DFT results

Formula; Functional; Remark; Thermochemical threshold energy at 0 K [eV]
dissociative attachment process e + GaH2(NH2) → H + GaH(NH2)⁻ in the gas phase; CCSD(T)//ωB97X-D3(BJ); not checked against measurements; 2.28